C in Fd-3m, Zn on C's site, net spin 3 μB at charge +1 and 2 μB at charge 0 | DD-r2SCAN + one-dimensional multiphonon theory with HSE06 coupling (remark: the spin is unsure; other routes probably dominate; such values missed their lab check badly, and real capture can be far faster) | direct multiphonon capture cross-section at 300 K (hole capture at charge 0) 3.4e-20 cm²
4H-SiC, complex of silicon-site magnesium and carbon-site boron, on the quasi-cubic site of C and the quasi-cubic site of Si, net spin 1 μB at charge +2 and 2 μB at charge +1 | HISS + one-dimensional multiphonon theory with HSE06 coupling (remark: it has rearranged away from the named sites; one charge is never the lowest (negative U); the same atoms are lower as another defect; from an extrapolated curve; other routes probably dominate; such values missed their lab check badly, and real capture can be far faster) | direct multiphonon capture cross-section at 300 K (electron capture at charge +2) 4.7e-22 cm² | direct multiphonon capture cross-section at 300 K (hole capture at charge +1) 2.7e-24 cm²
w-AlN, aluminum-site platinum, overall spin moment 1 μB when the defect charge is +2, 2 μB when it is +1 | HISS + one-dimensional multiphonon theory with HSE06 coupling (remark: from an extrapolated curve; other routes probably dominate; such values missed their lab check badly, and real capture can be far faster) | direct multiphonon capture cross-section at 300 K (hole capture at charge +1) 1.1e-21 cm²
monoclinic HfO2, complex of an oxygen vacancy and hafnium-site aluminum, O sublattice position coordinated by 3 Hf atoms, mean separation 2.08 Å, total spin magnetization 1 μB (charge state +2), 0 μB (charge state +1), metastable state of the +1 defect | HISS + one-dimensional multiphonon theory with HSE06 coupling (remark: the host also self-traps holes; from an extrapolated curve; such values missed their lab check badly, and real capture can be far faster) | direct multiphonon capture cross-section at 300 K (hole capture at charge +1) 7.8e-18 cm²